First-principles data

* reaction MoO(acac)2(OH)* + H* → MoO(acac)2* + H2O* on Mo(110), acac: acetylacetonate: optB88-vdW//rev-vdW-DF2 (remark: this method puts whole depositions too far uphill) reaction energy with each species adsorbed separately 0.66 eV